* β-silicon nitride (space group P63/m), silicon antisite on the nitrogen site (Si_N), on the N site with 3 Si neighbours at a mean 1.73 Å, net spin 0 μB at charge +1 and 1 μB at charge 0: HSE06 hybrid DFT (remark: one charge is never the lowest (negative U); such energies were too low in their lab check) vertical emission energy for radiative electron capture at charge state +1 0.77 eV, vertical electron photoionization energy of the defect in charge state 0 3.43 eV, Eem^vert (h⁺ capture, initial q = 0) 2.34 eV, vertical photoionisation energy for hole release from charge state +1 5.00 eV
* the gas-phase ion-pair formation e⁻ + MoO2Me → MoO2⁻ + CH3⁺ + e⁻: B2GP-PLYP-D3(BJ)//ωB97X-D3(BJ) (remark: not checked against measurements) thermodynamic energy threshold E_thr at 0 K 10.92 eV